[DFT-PBEsol] Cd₅ZnS₄Te₂ (space group P3m1, no. 156), neutral S vacancy defect (site 1 of 4), 36-atom cell, μ_i = μ_i(pure element): formation enthalpy = 2.91 eV
[MACE-MPA-0 (machine-learned potential)] Pt₃Cu₇ (space group P-1, no. 2), neutral Cu vacancy defect (site 4 of 4), 30-site supercell, μ_Pt at the Pt-rich limit: formation enthalpy = 1.05 eV
[DFT-HSE06] Zr₃Ni₄Si₂ (space group P31m, no. 157), neutral Ni vacancy defect (12-fold site), 27-atom cell, μ_i = μ_i(pure element) (remark: doubtful: it includes the strain energy of another functional's geometry): formation enthalpy = 2.34 eV
[DFT-PBEsol] Sn₂Ge₃S₂Se₃ (space group Cm, no. 8), neutral Sn vacancy defect (next to 2 S and 4 Se), 50-atom cell, μ_i = μ_i(pure element) (remark: doubtful): formation enthalpy = 0.46 eV
[rSCAN] RbMg₄Sb₃ (space group R-3m, no. 166), neutral Mg vacancy defect (4-fold site), 32-atom cell, μ_i = μ_i(pure element) (remark: doubtful: it includes the strain energy of another functional's geometry): formation enthalpy = 1.94 eV
[DFT-HSE06] Pb₃Cd₃S₄Se₂ (space group Cm, no. 8), neutral Pb vacancy defect (site 1 of 3), 36-atom cell, μ_i = μ_i(pure element) (remark: doubtful: it includes the strain energy of another functional's geometry): formation enthalpy = 2.67 eV
[DFT-PBEsol] Ir₃Si₇ (space group Im-3m, no. 229), neutral Ir vacancy defect, 40-site supercell, μ_Ir at the Ir-rich limit: formation enthalpy = 4.73 eV
[DFT-HSE06] Zr₃B₄ (space group Immm, no. 71), neutral Zr vacancy defect (12-fold site), 35-site supercell, μ_B at the B-rich limit (remark: doubtful: it includes the strain energy of another functional's geometry): formation enthalpy = 4.91 eV
[DFT-HSE06] Mg₄Ta₃TiN₈ (space group R-3m, no. 166), neutral Ta vacancy defect, 32-atom cell, μ_i = μ_i(pure element) (remark: doubtful: it includes the strain energy of another functional's geometry): formation enthalpy = 4.17 eV
[DFT-PBEsol] CrSnO₂ (space group R-3m, no. 166), neutral Cr vacancy defect, 28-atom cell, μ_i = μ_i(pure element): formation enthalpy = 2.85 eV
[DFT-PBEsol] La₂ScFeO₆ (space group P-1, no. 2), neutral La vacancy defect, 30-atom cell, μ_i = μ_i(pure element) (remark: not the ground state; doubtful): formation enthalpy = 7.52 eV
[GAM] Mo₄Se₅Te₃ (space group Pm, no. 6), neutral Te vacancy defect (site 2 of 3), 24-atom cell, μ_i = μ_i(pure element) (remark: doubtful: it includes the strain energy of another functional's geometry): formation enthalpy = 1.66 eV
[DFT-HSE06] InGa₂Te₄ (space group I-4, no. 82), neutral Ga vacancy defect, 35-atom cell, μ_i = μ_i(pure element) (remark: doubtful: it includes the strain energy of another functional's geometry): formation enthalpy = -1.84 eV
[SevenNet-l3i5 (machine-learned potential)] Sc₂Co₆B (space group Fm-3m, no. 225), neutral Co antisite on the B site, 36-atom cell, μ_i = μ_i(pure element): formation enthalpy = 1.96 eV
[PET-OMat-S (machine-learned potential)] MnAgZn (space group P4/nmm, no. 129), neutral C interstitial, 24-atom cell, μ_i = μ_i(pure element): formation enthalpy = 0.95 eV
[DFT-r2SCAN] Sb₆SeTe₈, neutral Te vacancy defect (site 2 of 4) in a sheet, 30-atom cell, μ_i = μ_i(pure element): formation enthalpy = 1.22 eV
[SCAN+rVV10] Tl₂Cr₂PbO₈ (space group R-3m, no. 166), neutral Cr vacancy defect, 26-atom cell, μ_i = μ_i(pure element) (remark: doubtful: it includes the strain energy of another functional's geometry): formation enthalpy = 10.41 eV
[DFT-HSE06] Pb₄Sn₃Te₇ (space group P-1, no. 2), neutral Te vacancy defect (next to 2 Pb and 4 Sn), 28-atom cell, μ_i = μ_i(pure element) (remark: doubtful: it includes the strain energy of another functional's geometry): formation enthalpy = 2.27 eV
[DFT-HSE06] TiTa₅C₃ (space group R3, no. 146), neutral O interstitial, 36-atom cell, μ_i = μ_i(pure element) (remark: doubtful: it includes the strain energy of another functional's geometry): formation enthalpy = -2.68 eV
[DFT-PBEsol] Ca2ScPt4Al3 (space group P-4m2), neutral Sc-on-Al antisite (8-fold site), 30-atom cell, from the pure elements: formation enthalpy = 0.57 eV
[TM] Al₃B₂As₅ (space group I-4m2, no. 119), neutral B vacancy defect, 50-atom cell, μ_i = μ_i(pure element) (remark: doubtful: it includes the strain energy of another functional's geometry): formation enthalpy = 1.16 eV
[rVV10] manganese(II) fluorosulfate (space group P-3, no. 147), neutral Cu interstitial, 33-atom cell, μ_i = μ_i(pure element): formation enthalpy = 1.52 eV
[DFT-r2SCAN] ScPtPdNi (space group Pmmm, no. 47), neutral Pt antisite on the Sc site, 32-atom cell, μ_i = μ_i(pure element): formation enthalpy = 3.42 eV
[DFT-r2SCAN] rhodium trifluoride (space group Fd-3m, no. 227), neutral F vacancy defect, 32-site supercell, μ_F at the F-rich limit: formation enthalpy = 4.31 eV